DFT results

monoclinic HfO2 [P2_1/c], interstitial Ta atom, spin magnetic moments of 0 and 1 μB in charge states +5 and +4, respectively
functional: DD-r²SCAN
remark: the same atoms are lower as another defect; an unsure charge correction; the host also self-traps holes; such values missed their lab check
vertical PL energy, valence band hole captured by the defect at q = +4: 1.62 eV
vertical photoionization energy for hole emission from charge state +5: 3.58 eV

a bilayer of α-In2Se3-type In2S3 (fourfold side down) sliding from AbBcA BaAcB to AbBcA CbBaC stacking, sites lettered from the bottom, anions in capitals
functional: DFT-LDA
remark: not checked against measurements; rough, as the gap is nearly or fully closed; a layer's own planes slip at some shifts, so it may keep its form only by symmetry; the LDA lacks long-range dispersion
interlayer binding energy (in AbBcA BaAcB stacking): 10.08 meV/Å²

OH-terminated amorphous SiO2 (4.1 OH nm⁻²), reaction [C2F3O2]* + Hf(NMe2)4 → NMe2* + [C2F3O2]Hf(NMe2)3 (Hf(NMe2)4 = tetrakis(dimethylamido)hafnium) at a full inhibitor layer of CF3COOH (bound by CF3COOH + OH* → C2O2F3* + H2O; 3.4 per nm²), at a gas pressure of 10 Pa, in a 1.45 nm² simulation cell
functional: transition-state theory on rev-vdW-DF2//r²SCAN+rVV10
remark: not checked against measurements; a higher saddle may lie on the way; from a constrained structure, not a true saddle; one patch of a glass that a learned potential made; the by-product is still bonded; the separated products may be too high; the slab has a lower form; with estimated vibrations
log10(net TOF / s⁻¹) at 150 °C, without competing reactions: -3.5
log10(net TOF / s⁻¹) at 250 °C, without competing reactions: -3.9
log10(net TOF / s⁻¹) at 350 °C, without competing reactions: -4.1

single Li atom on free-standing graphene with a V_C monovacancy, 4% biaxial tensile strain, transition-state structure for through-plane migration across the sheet
functional: r²SCAN+rVV10
magnitude of z relative to the sheet midplane: 0.00 Å
q_Bader(Li): 0.83 e
Hirshfeld moment on Li: 0.16 μB
net magnetic moment (spin): 3 μB
nearest-neighbor Li–C distance: 1.78 Å
sheet deformation energy: 0.52 eV

polar orthorhombic (Pca21) Hf0.5Zr0.5O2 with Ti on 6.25% of the cation sites, (111) film at +2% biaxial strain, one quasi-random Hf15Zr15Ti2O64 cell
functional: r²SCAN+rVV10
volume per cation: 34.03 Å3
average anion off-centering along the polar direction, relative to the fluorite sites: 0.245 Å
σin-plane, mean (+ tensile, − compressive): 5.6 GPa

adsorbate-free Mo(110), C atom (in C10H9ClHf; bonded to 2 C and Hf, and to 2 Mo of the surface) of reacted HfCp2Cl2 (split into C10H9ClHf (on Mo), H (on Mo) and Cl (on Mo)), at a coverage of 0.89/nm²
functional: r²SCAN ΔSCF on r²SCAN+rVV10 geometries
remark: its lab check passed, but had no case like this; other products may be lower
Fermi-referenced C 1s XPS binding energy calibrated to a single measured peak: 284.17 eV

amorphous InGaZnO4 (cooled at 270 K/ps), In atom (with a share of the trapped electrons; neighbours O at 2.10, 2.24 and 2.25 Å; nearest metal Zn at 3.02 Å; 3.65 Å from the defect) at interstitial H (charge -1; as a hydroxyl; nearest metals Zn at 2.2 Å, Zn at 2.3 Å, In at 2.5 Å, In at 2.6 Å and In at 2.7 Å)
functional: r2SCAN meta-GGA
remark: a learned potential made the glass; metals trap two of the electrons, and in HSE06 such forms are almost never as stable as charge +1; includes a lasting rearrangement of the glass
defect-induced increase in the s-electron population of the atom's sphere: 0.23

adsorbate-free Ru(0001), surface Ru atom (bonded to H and 9 Ru, and to Si of the adsorbate; 0.1 Å above the adsorbate-free surface's top heavy atom; one of 3 alike) beside reacted SiH4 (split into SiH (on Ru) and 3 × H (on Ru)), at a coverage of 0.99/nm²
functional: PBEsol ΔSCF on r²SCAN+rVV10 geometries
remark: its lab check passed, but had no case like this; other products may be lower
Fermi-referenced Ru 3d5/2 XPS binding energy calibrated to a single measured peak: 279.63 eV
EB(Ru 3d5/2) − EB(substrate Ru 3d5/2): -0.36 eV

Si–O bond cleavage in SiF3-OSi(OH)F2 (a cluster model of SiO2) by H3PO4 in aqueous solution, associative pathway, 3 additional explicit waters, etchant concentration 1 mol/L
functional: LC-ωPBE-D3(BJ)/SMD//B3LYP-D4
remark: this method missed its lab check
largest free energy barrier at 25 °C measured from the reactants or any preceding minimum: 49.8 kJ mol⁻¹
decadic logarithm of the Eyring–Polanyi rate per bond in s⁻¹ at 25 °C with etchant at 1 mol dm⁻³: 4.1

GeAsSe [Pnna], Sb substitutional on Se
functional: HSE06 hybrid DFT
nearest-neighbour distance dNN of Sb (neighbour: Ge), charge +1: 2.68 Å
Sb off-site displacement, q = +1: 0.75 Å
nearest-neighbour distance dNN of Sb (neighbour: Ge), charge 0: 2.60 Å
Sb off-site displacement, q = 0: 0.38 Å
nearest-neighbour distance dNN of Sb (neighbour: Ge), charge -1: 2.56 Å
Sb off-site displacement, q = -1: 0.35 Å

an isolated pair of neutral H and Y atoms, lowest electronic state found, classical scattering by the repulsive part of the potential, by centre-of-mass energy
functional: scalar-relativistic CCSD(T)
remark: not checked against measurements
σm at 100 eV: 1.11 Å²
σm at 300 eV: 0.492 Å²
σm at 1000 eV: 0.161 Å²
σm at 3000 eV: 0.0506 Å²

the Al adatom on Al/Cu-terminated D513 Cu2Al3(11-20), ideal cut
functional: RPBE
remark: not checked against measurements; this ideal face wouldn't be stable in equilibrium
effective formation energy, measured from the perfectly stoichiometric bulk crystal at 300 °C: -0.11 eV